{"compound": "tetragonal CrCo7", "space_group": "No. 123", "system": "-3% biaxial strain in the (001) plane", "method": "PBEsol", "remark": "doubtful", "net moment [μB/atom]": 0.88}
{"compound": "orthorhombic MnPd2", "space_group": "No. 69", "method": "AM05", "net moment [μB/atom]": 0.00}
{"compound": "Fe7Co3PdNi3", "space_group": "P4mm", "method": "PBEsol", "net moment [μB/atom]": 1.82}
{"compound": "monoclinic LaGdO3", "space_group": "No. 13", "method": "r²SCAN", "net moment [μB/atom]": 1.40}
{"compound": "orthorhombic Ti3WO8", "space_group": "No. 71", "method": "PBEsol+U", "net moment [μB/atom]": 0.15}
{"compound": "rhombohedral HoOF", "space_group": "No. 166", "method": "TASK", "net moment [μB/atom]": 1.33}
{"compound": "L12 Fe3Ga", "system": "-2.25% uniaxial strain along [111]", "method": "MN15-L", "net moment [μB/atom]": 1.93}
{"compound": "HfZr2VN4", "space_group": "C2", "system": "spins alternating (110) planes", "method": "HSE06", "net moment [μB/atom]": 0.00}
{"compound": "tetragonal ZnMnAsO", "space_group": "No. 129", "system": "spins parallel", "method": "SOGGA", "net moment [μB/atom]": 1.05}
{"compound": "FePt3Ni8", "space_group": "P2/m", "method": "BEEF-vdW", "net moment [μB/atom]": 0.77}
{"compound": "Pd6NiAu", "space_group": "P4/mmm", "system": "spins ferromagnetic", "method": "r²SCAN", "remark": "doubtful", "net moment [μB/atom]": 0.33}
{"compound": "monoclinic Ba2RuCoO6", "space_group": "No. 12", "system": "on the lattice of Sr2RuCoO6", "method": "r²SCAN", "net moment [μB/atom]": 0.68}